Computed values

the copper indium selenide Cu2InSe3 in Cc, no. 9 was studied in DFT-r2SCAN, where its Fermi-level DOS projected onto Cu 3d orbitals (per eV per Cu atom) equals 0.56, its Fermi-level DOS projected onto In 5s orbitals (per eV per In atom) equals 0.013, its Fermi-level DOS projected onto In 5p orbitals (per eV per In atom) equals 0.050 and its Fermi-level DOS projected onto Se 4p orbitals (per eV per Se atom) equals 0.51.
Within DFT-r2SCAN, the Ru-Ir compound RuIr in P-6m2, no. 187 is found to have a 450 nm reflectance of 70 %, a 550 nm reflectance of 70 %, a 633 nm reflectance of 66 % and a 650 nm reflectance of 66 %.
the Ba-Ag-In-Sn compound Ba2Ag3InSn4 in P-4m2, no. 115 was studied in DFT-r2SCAN, where its bare Drude plasma energy equals 4.16 eV, its lowest principal unscreened plasma frequency equals 2.45 eV, its lowest plasmon excitation energy equals 11.03 eV, its percentage of solar radiation absorbed by an opaque slab equals 44 %, its light transmittance τv of a 10 nm layer equals 26 % and its hyperbolic bandwidth equals 0.00 eV.
the cesium lithium protactinium chloride CsLiPaCl6 in P-31c, no. 163 was studied in r2SCAN+rVV10, where its separation of the two highest valence bands in the VBM spin channel equals 0.00 eV.
the calcium platinum boride CaPt6B4 in P-3m1, no. 164 was studied in DFT-r2SCAN, where its nearest-neighbour spacing d(B–B) equals 1.90 Å, its closest Pt–B contact distance equals 2.15 Å and its closest Ca–Pt contact distance equals 3.33 Å.
the vanadium arsenide V5As in Cmmm, no. 65 was studied in DFT-r2SCAN, where its ⟨V_Bader⟩(V) equals 12.3 Å³ and its ⟨V_Bader⟩(As) equals 18.4 Å³.
the lanthanum magnesium zinc sulfide La2MgZnS5 in Cmc2_1, no. 36 was studied in DFT-r2SCAN, where its ⟨V_Bader⟩(La) equals 20.5 Å³, its ⟨V_Bader⟩(Mg) equals 5.8 Å³, its ⟨V_Bader⟩(Zn) equals 12.2 Å³ and its ⟨V_Bader⟩(S) equals 26.9 Å³.
Within r2SCAN+U, MnVSbO6 in Pbcn, no. 60 is found to have a 5p orbital population per Sb atom (occupied states) of 1.0, a normalized first moment of the occupied Sb 5p projected density of states about the VBM of -6.34 eV, a 2p orbital population per O atom (occupied states) of 5.0 and a normalized first moment of the occupied O 2p projected density of states about the VBM of -4.02 eV.
Within r2SCAN+rVV10, the thallium neptunium chloride Tl3NpCl6 in P2_1/c, no. 14 is found to have an electron mass parallel to the b-axis of 19 m_0, an electron effective mass at 13° from c* of 20 m_0 and a conduction-band effective mass at 13° from the a axis of 25 m_0.
the gallium tin selenide GaSnSe3 in Cmc2_1, no. 36 was studied in DFT-HSE06, where its computed energy gap including spin-orbit interaction equals 0.00 eV.
Within r2SCAN+rVV10, Cs3Eu2Cl7 in I4/mmm is found to have a closest Eu–Cl contact distance of 2.78 Å and a closest Cs–Cl contact distance of 3.37 Å.
Sb4O2S3 in P-1, no. 2 was studied in r2SCAN + spin-orbit coupling, where its valence-band spin splitting Δv equals 0.00 meV, its valence-band spin-splitting constant equals 0.00 eV Å, its conduction band spin-splitting energy equals 0.00 meV and its k-linear conduction-band spin-splitting coefficient equals 0.00 eV Å.